{"formula": "gas-phase dissociative ionization e⁻ + IrH(chd) → Ir(chd)⁺ + H + 2 e⁻", "case": "chd: 1,3-cyclohexadiene", "xc": "ωB97M-V//ωB97X-D3(BJ)", "remark": "not checked against measurements", "thermochemical threshold energy at 0 K [eV]": 9.79}
{"formula": "surface reaction SiCl3I(ads) → SiCl3(ads) + I(ads) on ScSi(010) with mixed Sc/Si termination (c < a < b)", "xc": "harmonic transition-state theory on RPBE//rev-vdW-DF2", "remark": "the program warned about an electronic state; it probably has a faster way to split; no saddle, as the path falls straight to the products; a reactant or product has no intact minimum", "log10 of the backward rate constant in s⁻¹ (300 °C, per site at unit coverages)": 1.5}
{"formula": "atomic Ru on a single PtSe2 sheet (1T polytype, isolated adatom)", "case": "adsorbed without reacting with the surface", "xc": "DFT-PBEsol", "remark": "the same calculation in r2SCAN+rVV10 missed its lab check", "binding energy against the free atom (positive if bound) [eV]": 3.97}
{"formula": "aluminum adsorption system on bcc molybdenum (100) with one adsorbed atom per cell", "case": "surface cell area 159 Å²", "xc": "PBEsol + Boltzmann transport", "remark": "the same calculation in r2SCAN missed its lab check; the bare face reconstructs in this cell", "diffuseness 1 - p of electron scattering (share of drift momentum lost, 0 if specular)": 0.723, "added resistivity times thickness per surface of a thick film [μΩ cm nm]": 8.86, "diffuse-scattering cross-section per defect [Å²]": 16.1, "rise in resistivity times thickness over the clean surface's, scaled to one defect per nm² [μΩ cm nm]": 1.98}
{"formula": "SiH dissociation step on Co/Si-terminated CoSi(100) (SiH(a) → H(a) + Si(a))", "xc": "r2SCAN+rVV10//rev-vdW-DF2", "remark": "not checked against measurements; the slab's lower magnetic state isn't used", "reaction energy (each species adsorbed separately) [eV]": -0.05}
{"formula": "reaction 1/2 [NiCl2]2(g) + 3 SiH3N(CH3)2(g) → NiSi2(s) + 3 CH3NCH2(g) + SiCl2(g) + 6 H2(g)", "xc": "ωB97M(2) with measured sublimation enthalpies and rev-vdW-DF2's formation energy of the solid", "remark": "the same calculation in ωB97M-V missed its lab check", "reaction enthalpy at 298 K [eV]": 2.43}
{"formula": "amorphous hydrogenated silicon nitride (SiN:H) with 20 atomic percent hydrogen (simulation cell Si44N62H26)", "case": "reaction Si-N + HF → Si-F + H-N of one molecule with one Si-N bond, at one 1.76 Å bond picked as typical, with the attacked Si bonded to 4 N, and the leaving N to 1 H and 2 Si at angles of 103° and 121° to the bond, before the molecule comes", "xc": "r2SCAN+rVV10", "remark": "the glass is a bond-switching model", "Bader charge of the attacked Si [e]": 3.08, "Bader charge of the leaving N [e]": -1.95}
{"formula": "In-Ga-Zn oxide (amorphous, 2:1:2 metal atomic ratio)", "case": "O atom (bonded to 1 In and 3 Ga; 3.28 Å from the defect) at interstitial H (charge -1; as H on metal; nearest metals In at 1.8 Å, In at 2.0 Å, In at 3.0 Å, Ga at 3.0 Å and Zn at 3.2 Å)", "xc": "DFT (r2SCAN)", "remark": "such values missed their lab check; a learned potential made the glass; usually not the lowest form at this charge", "quadrupole coupling C_Q of ¹⁷O [MHz]": -1.90, "field-gradient asymmetry η": 0.58}
{"formula": "2H-moly disulfide", "case": "complex of a Cl dopant on a S site and a C dopant on a S site, 2H stacking, experimental cell dimensions, defect charge -1, trigonal C3v configuration", "xc": "RPBE", "mean distance from C to 3 Mo neighbours (for the defect's C) [Å]": 2.003}
{"formula": "boron monoarsenide", "sg": "F-43m", "case": "CTB on (111), ortho-twin, one boundary per 36 Å", "xc": "DFT (r2SCAN)", "remark": "not checked against measurements; a shift away from the gap comes only from the repetition", "calculated band gap narrowing [eV]": -0.024, "valence band edge relative to the perfect crystal's [eV]": 0.021, "conduction band edge relative to the perfect crystal's [eV]": 0.045}
{"formula": "SiHOC(CH3)(CHC(CH3)(O)) adsorbed on Si-terminated CoSi2(111)", "xc": "rev-vdW-DF2", "remark": "this method missed its lab check", "formation energy (against CH4(g), H2O(g), SiH4(g) and H2(g)) [eV]": 3.22}
{"formula": "ZrSiO4", "sg": "I41/amd", "case": "vacancy of O next to interstitial H, in its lowest form at each charge", "xc": "DD-r2SCAN", "remark": "the supercell may bias an open shell's anisotropy; not checked against measurements", "slope of the formation energy with tensile biaxial strain in the (001) plane (charge -2, Fermi level at the valence band top) [meV/%]": 30, "slope of the formation energy with tensile strain under uniaxial stress along [100] (charge -2, Fermi level at the valence band top, minimum over orientations) [meV/%]": -31, "slope of the formation energy with tensile strain under uniaxial stress along [100] (charge -2, Fermi level at the valence band top, maximum over orientations) [meV/%]": 59}
{"formula": "β-Si3N4(0001) with 6.0 NH2 and 6.0 NH per nm²", "case": "etch step (*N)2(*NH)SiF + H2O(g) → (*N)2SiF(OH)···*NH2 (H2O adding across the Si-N back bond (to *NH); biaxially strained by -4%), 1.38 nm² cell", "xc": "r2SCAN+rVV10", "remark": "charges from the smooth valence density", "total Bader charge of the atoms that came from the gas (at the transition state) [e]": -0.16, "total Bader charge of the atoms that came from the gas (with the products adsorbed) [e]": -0.31}
{"formula": "H-precovered 4H-SiC(0001) surface with bilayer steps, bare only where the reaction needs open sites", "case": "reaction H(g) + CH3* → CH2* + H2(g) (abstraction by a radical) at a surface C atom at a step's edge, H on an adjacent C, 2.62 nm² surface cell", "xc": "HSE06-D3(BJ)//r2SCAN+rVV10", "remark": "r2SCAN+rVV10 missed its lab check on barriers", "activation barrier (from the adsorbed state) [eV]": 0.29, "transition-state energy (relative to the separated reactants) [eV]": 0.28, "reverse barrier (from the adsorbed products) [eV]": 0.64, "overall barrier (largest rise from any state to a later one, desorption included) [eV]": 0.29}
{"formula": "hydroxylated monoclinic HfO2(-111), with 2.3 terminal OH and 2.3 bridging OH per nm²", "case": "band of the O-H stretch of OH bonded to two Hf (one mode per cell) at the reacting site after the step OH* + CF3COOH → O2CCF3* + H2O, 1.3 nm² cell", "xc": "rev-vdW-DF2", "remark": "such values missed their lab check in r2SCAN+rVV10; the product may have lower forms", "harmonic wavenumber [cm-1]": 3672}
{"formula": "(101) surface of α-cristobalite SiO2 with a single-silanol density of 4.9 nm⁻²", "case": "etch step (*CH2)(*O)2SiF + HF(g) → (*CH2)(*O)SiF2 + *OH (HF breaking the Si-O back bond; CH2 in place of one of the site's O neighbours), 1.63 nm² supercell", "xc": "transition-state theory on r2SCAN+rVV10", "remark": "this method missed its lab check on barriers", "log10 of the rate of crossing the barrier in s⁻¹ (from the gas at 1 Torr, per free site, 250 °C)": -6.5, "log10 of the rate of crossing the barrier in s⁻¹ (from the gas at 1 Torr, per free site, 600 °C)": -2.9, "log10 of the rate constant of crossing the barrier in s⁻¹ (from the adsorbed state, 25 °C)": -14.5, "log10 of the rate constant of crossing the barrier in s⁻¹ (from the adsorbed state, 250 °C)": -2.9, "log10 of the rate constant of crossing the barrier in s⁻¹ (from the adsorbed state, 600 °C)": 3.3}